Computed values

HfScNaO4 (Pmc2_1, #26)
functional: r2SCAN meta-GGA
ρ: 6.11 g/cm³
energy relative to competing phases: 10 meV atom⁻¹
E_coh: 6.66 eV per atom

TaPbS2 (P-6m2, #187)
functional: DFT (PBE)
ρ: 8.42 g/cm³
energy relative to competing phases: 5 meV atom⁻¹
E_coh: 5.18 eV per atom
electronic DOS g(EF): 0.36 per eV per atom

AlScCS (P6_3mc, #186)
functional: r2SCAN meta-GGA
ρ: 3.23 g/cm³
energy relative to competing phases: 117 meV atom⁻¹
E_coh: 5.64 eV per atom

Cd2Rb2O3 (P2_1/c, #14)
functional: r²SCAN+rVV10
ρ: 5.52 g/cm³
energy relative to competing phases: 2 meV atom⁻¹
E_coh: 3.14 eV per atom

palladium selenate (PdSeO4) (C2/c, #15)
functional: r2SCAN meta-GGA
ρ: 4.48 g/cm³
energy relative to competing phases: 82 meV atom⁻¹
E_coh: 3.53 eV per atom

Th2CN (R-3m, #166)
functional: DFT (PBE)
ρ: 11.06 g/cm³
energy relative to competing phases: -11 meV atom⁻¹
E_coh: 7.36 eV per atom
electronic DOS g(EF): 0.34 per eV per atom

IrCaSi3 (I4mm, #107)
functional: r2SCAN meta-GGA
ρ: 6.08 g/cm³
energy relative to competing phases: -3 meV atom⁻¹
E_coh: 5.30 eV per atom
electronic DOS g(EF): 0.36 per eV per atom

Mo2Hf3C4 (C2/m, #12)
functional: DFT (PBEsol)
ρ: 11.46 g/cm³
electronic DOS g(EF): 0.40 per eV per atom

KPtSb (P63/mmc)
functional: DFT (PBE)
ρ: 6.28 g/cm³
energy relative to competing phases: 16 meV atom⁻¹
E_coh: 3.42 eV per atom
electronic DOS g(EF): 0.80 per eV per atom

TiH2P2O6 (P-3, #147)
functional: r²SCAN+rVV10
ρ: 2.76 g/cm³
E_coh: 5.26 eV per atom

Nb4Ni7Al4 (P-43m)
functional: r2SCAN meta-GGA
ρ: 7.20 g/cm³
energy relative to competing phases: 67 meV atom⁻¹
E_coh: 5.25 eV per atom
electronic DOS g(EF): 0.64 per eV per atom

WSiAs (C2/m)
functional: r²SCAN+rVV10
ρ: 9.89 g/cm³
E_coh: 5.52 eV per atom
electronic DOS g(EF): 0.134 per eV per atom

CdHgGeS4 (I-4, #82)
functional: r²SCAN+rVV10
ρ: 5.23 g/cm³
energy relative to competing phases: 6 meV atom⁻¹
E_coh: 3.10 eV per atom

OsHoSi (Pnma, #62)
functional: r2SCAN meta-GGA
ρ: 12.04 g/cm³
energy relative to competing phases: 15 meV atom⁻¹
electronic DOS g(EF): 0.83 per eV per atom

TiNbB2S2 (P3m1)
functional: r2SCAN meta-GGA
ρ: 4.50 g/cm³
E_coh: 5.99 eV per atom
electronic DOS g(EF): 0.298 per eV per atom

Ir2Re2B5 (P6_3/mmc, #194)
functional: r2SCAN meta-GGA
ρ: 14.81 g/cm³
energy relative to competing phases: 73 meV atom⁻¹
E_coh: 7.01 eV per atom
electronic DOS g(EF): 0.34 per eV per atom